DFT results

LaCu2Ga2 (P4/nmm) by PBEsol -> density 7.557 g/cm³, mean distance to the nearest neighbour 2.603 Å, lattice constant a 4.238 Å, lattice constant c 9.920 Å, mean distance from the La site to its 16 nearest neighbours 3.247 Å
Cd<sub>3</sub>SeTe<sub>2</sub> (P-3m1) by r²SCAN+rVV10 -> density 7.120 g/cm³, mean distance to the nearest neighbour 2.945 Å, lattice constant a 4.183 Å, mean distance from the Cd site to its first shell of neighbours 2.958 Å
Al<sub>4</sub>HgAs<sub>4</sub>S (R3m) by r2SCAN -> density 4.551 g/cm³, mean distance to the nearest neighbour 2.425 Å, lattice constant a 4.033 Å, lattice constant c 49.76 Å, mean distance from the Al site to its 4 nearest neighbours 2.448 Å
NbPb<sub>2</sub>BiO<sub>6</sub> (Amm2) by r2SCAN -> density 7.940 g/cm³, mean distance to the nearest neighbour 2.068 Å, lattice constant a 8.044 Å, lattice constant b 6.403 Å, lattice constant c 6.596 Å, mean distance from the Bi site to its 6 nearest neighbours 2.339 Å